First-principles data

When orthorhombic Cd2SSe (Pmm2, no. 25) is calculated with HSEsol, the calculated Eg^dir is 1.571 eV.
We ran DFT-PBEsol on Cs2Ga2Bi2O (C2/m) and found that its compression modulus is 22 GPa.